Simulation summary

K3 Se1 Ta1 Te3 (space group R3m), +2.4% [1-100] uniaxial strain, lateral dimensions fixed by DFT (PBEsol) -> calculated lowest direct bandgap 1.300 eV
chalcopyrite-type ZnGeP2, (001)-plane biaxial strain: -1% by r2SCAN meta-GGA -> calculated lowest direct bandgap 1.733 eV [observed: unstrained ZnGeP2 (I-42d): smallest direct gap = 2.39 eV (300 K, reflectance spectra)]